First-principles data

Compound	Theory	Shortest adsorbate-to-substrate P–Ir bond distance [Å]	Length of the F–P bond in the adsorbed state [Å]
PF2 adsorbed on Ir(111)	rev-vdW-DF2	2.23	1.59